Calculated properties

Formula & Space group & Case & Method & Remark & Result \\
\hline
(2×1) dimer reconstruction of silicon (100) bearing one chemisorbed hydrogen atom on each dimer atom & - & reaction Si-H* + BMe3 → Si-BMe2* + CH4 (ligand exchange on a hydrogen-ended surface), lateral cell size 1.18 nm² & HSE06-D3(BJ)//r²SCAN+rVV10 with a CCSD(T) cluster correction & not checked against measurements & energy change on reactant adsorption (adsorbed minus separated) -0.34 eV; energy of the separated products relative to the separated reactants -0.23 eV; reaction energy ΔE_r before product desorption, referenced to the separated reactants -0.38 eV; energy of desorption of the volatile reaction product 0.15 eV \\
clean rutile SnO2(110) & - & surface O atom (bonded to 2 Sn, and to Mo of the adsorbate; 0.2 Å above the adsorbate-free surface's top heavy atom) beside reacted MoF6 (split into F5Mo (on O and Sn) and F (on Sn)), adsorption density 0.78 nm⁻² & r²SCAN ΔSCF on r²SCAN+rVV10 geometries & its lab check passed, but had no case like this; other products may be lower & ΔBE_initial(O 1s) vs. substrate peak 1.56 eV \\
elementary step SiCH3(ads) + H(ads) → CH4(ads) + Si(ads) on W(110) & - & - & RPBE//rev-vdW-DF2 & not checked against measurements & energy of reaction with all species adsorbed separately 0.78 eV \\
the transition state of the gas-phase ligand exchange Ir(EtCp)(CO)2 + AlCl3 → IrCl(CO)2 + Al(EtCp)Cl2 & - & singlet path, step 1 of 2 & ωB97X-D3(BJ) & - & absolute frequency of the imaginary mode 72 cm⁻¹; Hirshfeld charge of the first reactant fragment 0.41 e \\
F-43m phase of GaAs with Zr-for-Ga substitution at 6.25% of the Ga positions (doping level 1.4×10²¹ cm⁻³) & - & periodically repeated neutral dopants, lattice constants fixed at the undoped r2SCAN values & r²SCAN & not checked against measurements & computed band gap change due to dopant-induced lattice strain alone -0.157 eV \\
In-doped diamond (Fd-3m) with [In] = 2.8×10²¹ cm⁻³ (1.56 at.% on C sites) & - & neutral dopants on a regular lattice, r2SCAN cell of the dopant-free crystal, SOC off & HSE06 on r²SCAN geometries & not checked against measurements & CBM energy of the doped crystal relative to the pristine CBM, after alignment at the host cores 0.048 eV; spectral weight retained by the conduction band edge 89 %; In contribution to the conduction band minimum 3.7 %; conduction-band-edge spin splitting ΔE_c (minority − majority) 0.018 eV \\
cubic SiC (3C, F-43m) with 3.12% of the silicon atoms replaced by cadmium (1.5×10²¹ cm⁻³) & - & neutral dopants on a regular lattice, r2SCAN cell of the dopant-free crystal, SOC off & r²SCAN & not checked against measurements; one dopant per cell can't show mixed charge states & ratio of free-carrier concentration in the host bands to dopant concentration 0.00 \\
O/Cl:Ge(100)-(2×1) (one Cl on every dimer atom, 3.1 O nm⁻²) & - & reaction O(g) → O(surface), A = 1.28 nm² per surface cell & HSE06//r²SCAN+rVV10 & r2SCAN+rVV10 missed its lab check on metals; a rebuilt layer, which a real surface needn't reach & average reaction energy from zero to this coverage -4.92 eV \\
β-Si3N4(0001) terminated with 6.0 NH2 and 6.0 NH groups per nm² & - & reaction N-AlMe(NH2)* + NH3 → N-Al(NH2)2* + CH4 (co-reactant's ligand exchange; following N-H* + AlMe3 → N-AlMe2* + CH4 and then N-AlMe2* + NH3 → N-AlMe(NH2)* + CH4; the grafted Al is bonded to one N and two NH2 of the surface), lateral cell size 1.50 nm² & r²SCAN+rVV10 & not checked against measurements & energy change on reactant adsorption (adsorbed minus separated) -0.43 eV; energy of the separated products relative to the separated reactants -0.94 eV; reaction energy ΔE_r before product desorption, referenced to the separated reactants -1.10 eV; energy of desorption of the volatile reaction product 0.16 eV \\
IM2 (aqueous Si–N cleavage by H2PO4⁻, Si(CH3)(NH2)2-NHSiH3 cluster model of SiCN) & - & 3 further explicit waters, etchant at 1 mol/L, associative path; at this point: adduct & ωB97M-V/SMD//B3LYP-D4 & - & Si–N(leaving group) Wiberg bond index 0.41; IAO atomic charge at the Si centre 1.67 e; partial charge on the leaving nitrogen from intrinsic atomic orbital analysis -0.94 e; Si-O WBO (newly formed bond) 0.65 \\
(La,V)-codoped HfO2 in the non-polar Pbcn phase, with La on 3.12% and V on 3.12% of cation sites & - & stress-free, Hf30LaVO64 SQS supercell, one configuration & HSE06 on r²SCAN+rVV10 geometries & not checked against measurements & relative energy (polar Pca2_1 phase = 0) -16.4 meV per formula unit \\
bilayer of ZrSSe (S-Zr-Se from the bottom) on GaSe sliding from AbbA BcA to AbbA CaB stacking & - & anion positions in capital letters, lowest plane first, strained to remove the lattice mismatch & optB86b-vdW & not checked against measurements & lattice constant a 3.741 Å; change in the electrostatic potential offset (upper vacuum plateau minus lower) 52.9 mV; out-of-plane 2D switchable polarisation (magnitude of ΔP_z/2) 0.234 pC/m \\
transition state for P diffusion into the stepped Rh(211) surface & - & P coverage 1.4 nm⁻², path between the lowest-energy surface site and the lowest-energy site at 2.15–4.3 Å depth & rev-vdW-DF2 & - & height of P relative to the top atomic plane of the clean surface -4.06 Å; shortest P–Rh distance 2.14 Å; Bader charge of the phosphorus atom 0.50 e \\
Ru2Al3 & No. 139 & freestanding [100]-oriented nanowire, 0.92 nm in diameter,, wire stoichiometry Al9Ru6, 15-atom 1D unit cell, alternative spin state, summed moment 0.2 μB/cell, max. local moment 0.12 μB & r²SCAN & - & total energy relative to the non-spin-polarised solution (per cell of 15 atoms) -0.003 eV \\
interstitial C near the interface of HfO2/SiO2 on Si(001) (model 2) & - & 0.1 Å into the amorphous SiO2 from interface 3, the second interface of SiO2 with HfO2, bonded to 2 O + 1 Si at charge +2, bonded to 1 Hf + 1 O + 1 Si at charge -1 & HSE06 & one site in one model; this method missed its lab check & C-13 isotropic hyperfine constant (A_iso) on the maximum-spin atom, charge state +1 137.6 MHz \\
Al(CH3)3F on Al/Ru-terminated RuAl(110) & - & - & rev-vdW-DF2 & this method missed its lab check; a bond is so stretched that an adsorbate may be little more than its pieces; some starts fell apart, so it may be short-lived & formation energy w.r.t. Al(s) + CH4(g) + HF(g) + H2(g) -0.58 eV \\
Ta & No. 229 & random substitution of tantalum by molybdenum, 3.0 defects per 100 lattice sites & PBEsol & - & rms displacement u_rms of atoms from their lattice sites 0.03 Å; largest principal strain against the perfect crystal at equal volume, in any cell, uncertain by up to 2 points 0.3 % \\
AlN & - & Zr_Al-Be_Al, charge-state-specific ground-state geometry & HSE06 & its two charges lie on unlike sites or axes; not checked against measurements & (+1/0) charge transition level above the VBM at -1.5% hydrostatic volume change 0.376 eV; (+1/0) charge transition level above the VBM at +1.5% hydrostatic volume change 0.504 eV; CTL (+1/0) referenced to the valence band edge, -2% in-plane biaxial strain on (001) 0.618 eV; CTL (+1/0) referenced to the valence band edge, +2% in-plane biaxial strain on (001) 0.228 eV; thermodynamic transition level (+1/0) relative to the valence band maximum, uniaxial stress along [100] giving -1% strain, energetically preferred orientation 0.477 eV; thermodynamic transition level (+1/0) relative to the valence band maximum, uniaxial stress along [100] giving +1% strain, energetically preferred orientation 0.402 eV \\
InAl3As4 & P-43m & Mg on Al's site, an ordered alloy & DD-RSH-CAM & may be too deep; this method missed its lab check & ε(-/0) − E_v 0.32 eV; E_c − ε(-/0) 1.94 eV \\
H/Ge(001)-(2×1), H-covered everywhere but the reaction site & - & reaction B2H6(g) → BH3* + BH3(g) (dissociative adsorption; one BH3 stays on the B atom) at the two atoms of one dimer (bare Ge and bare B), lateral cell area of 2.56 nm² & RPBE//r²SCAN+rVV10 & not checked against measurements & overall reaction energy, from separated reactants to separated products 0.31 eV \\
interstitial H in amorphous In-Al-Zn oxide (In:Al:Zn = 3:1:2) & - & mean over sites, Fermi level at the conduction band minimum, against ½H2 & r²SCAN & a learned potential made the glass; not checked against measurements & energy of formation for charge state +1 -0.87 eV; E_form at charge -1 (only hydride sites included at charge -1) 1.23 eV \\
TiN(111) surface with every next-layer N site taken by O and H bound to one O in three & - & reaction O-H* + ZnEt2 → O-ZnEt* + C2H6 (first ligand exchange), lateral cell area of 0.93 nm² & RPBE//r²SCAN+rVV10 & r2SCAN+rVV10 missed its lab check on barriers & surface reaction barrier from the adsorbed reactant, E_act 0.32 eV; TS energy vs. separated reactants 0.67 eV; backward barrier from the adsorbed products 1.61 eV; maximum uphill energy along the full pathway through desorption, from any state to any later one 0.67 eV \\
reaction Ru(tmm)(CO)3* → Ru(tmm)(CO)2* + CO* on Ru(10-15) precovered with 8.9 CO per nm² & - & 1.69 nm² cell, tmm: trimethylenemethane & rev-vdW-DF2 & this method missed its lab check on clean surfaces' barriers & E_a,app (from the gas-phase reactant) -2.61 eV \\
interstitial H near the interface of amorphous La2O3 on amorphous HfO2 & - & 5.3 Å into the amorphous La2O3 from interface 2, bonded to 1 La + 1 O at charge +1, bonded to 3 La at charge -1 & HSE06 & one site in one model; includes a wider rearrangement of the stack; this method missed its lab check & E_t − E_v (+1/-1), a-La2O3 2.95 eV; E_c − E(+1/-1), amorphous La2O3 1.77 eV; E_t − E_v (+1/-1), a-HfO2 3.66 eV; E_c − E(+1/-1), amorphous HfO2 1.89 eV \\
cubic diamond (C) & - & Mg_C-As_C, charge 0, spin 1/2, about C3v symmetry, nucleus: C with 4 C at 1.49 to 1.55 Å, 4.84 Å from the atom with the most spin, mean of 3 alike & PBEsol on HSE06 geometries & - & isotropic HFCC for ¹³C 4.63 MHz; axial component b of the carbon-13 hyperfine tensor (A∥ = a + 2b) 0.86 MHz; integrated spin magnetization in the atom's Voronoi volume 0.007 electrons \\
reaction Ni(Me-amd)2* → Ni(CH3NC(CH3)NCH2)(Me-amd)* + H* on Al/Ni-terminated NiAl(110) precovered with 7.3 CH3 per nm² & - & 1.64 nm² cell, Me-amd: N,N'-dimethylacetamidinate & harmonic transition-state theory on optB88-vdW//rev-vdW-DF2 & the same calculation in rev-vdW-DF2 missed its lab check on clean surfaces' barriers; the surface itself rearranges; a bond is so stretched that an adsorbate may be little more than its pieces; the layer rearranges into a higher form than its reference, and a lower one may exist; the barrier may be far too high, as the path may not begin at the reactant's lowest pose; may be too fast, as any rise to the separated fragments isn't counted & log10 of the forward rate constant in s⁻¹ at 200 °C -3.7; log10 of the forward rate constant in s⁻¹ at 300 °C -0.9; log10 of the forward rate constant in s⁻¹ at 400 °C 1.1 \\
the product complex of the gas-phase abstraction MoH2Cp2 + F → MoHCp2 + HF & - & doublet & ωB97X-D3(BJ) & - & ΔS(298 K, 1 bar) relative to separated reactants -96.1 J/(mol K); Hirshfeld charge of the first reactant fragment 0.26 e; spin density summed over the first reactant's atoms 1.00 \\
Ta replacing Si at the Σ = 5 (310)[001] symmetrical tilt grain boundary in C1 (fluorite) CoSi2 & - & boundary loaded with 1.12 solute atoms per nm² & r²SCAN & a lower structure may exist & minimum Ta-Co distance 2.53 Å; minimum Ta-Si distance 2.54 Å; Bader-analysis charge state of the tantalum solute (negative = electrons gained) 1.24 e; Δδ_n (normal expansion, relative to clean GB) -0.02 Å \\
third transition state in the aqueous cleavage of the Si-Si bond of Si(OH)3-SiH2SiH3 (a cluster model of silicon) by water & - & 3 further explicit waters, in pure water, associative path; at this point: 2 H transfers & ωB97M-V/SMD//B3LYP-D4 & - & IAO atomic charge at the Si centre 1.94 e; partial charge on the leaving silicon from intrinsic atomic orbital analysis -0.19 e \\
am-Ga2O3 & - & O atom (bonded to 3 Ga; 2.86 Å from the defect) at an O vacancy (charge +2; the missing O was bonded to 3 Ga; nearest metals Ga at 2.4 Å, Ga at 2.5 Å, Ga at 2.7 Å, Ga at 3.1 Å and Ga at 3.7 Å) & r²SCAN & such values missed their lab check; a learned potential made the glass; includes a lasting rearrangement of the glass & NQCC C_Q for ¹⁷O 6.16 MHz; EFG tensor asymmetry 0.35 \\
a-SiO2 (normal density, bond-switching model) & - & one HF molecule, lowest-energy interstitial site of one cell, centre 2.63 Å from the nearest pristine host atom, shortest contact with the host H···O 1.70 Å, static configuration & r²SCAN+rVV10 & the glass is a bond-switching model & highest harmonic normal-mode frequency of the gas species with the glass network fixed 3580 cm⁻¹; guest harm. vib. freq. (2nd highest, glass fixed) 720 cm⁻¹; 3rd highest harmonic frequency of the guest (host atoms fixed) 630 cm⁻¹; harmonic wavenumber ν̃ of the 4th highest guest mode in a rigid glass matrix 190 cm⁻¹; harmonic wavenumber ν̃ of the 5th highest guest mode in a rigid glass matrix 110 cm⁻¹; harmonic wavenumber ν̃ of the 6th highest guest mode in a rigid glass matrix 70 cm⁻¹ \\
reaction Si3H8* → SiH3SiH2* + SiH3* on Ni-terminated δ-Ni2Si(100) (axes b < a < c) precovered with 5.7 Cl per nm² & - & lateral cell area: 1.05 nm² & RPBE//rev-vdW-DF2 & the layer rearranges into a higher form than its reference, and a lower one may exist; an adsorbate has partly split; only an estimate, as no saddle converged & reverse reaction barrier with respect to separately adsorbed products 1.83 eV \\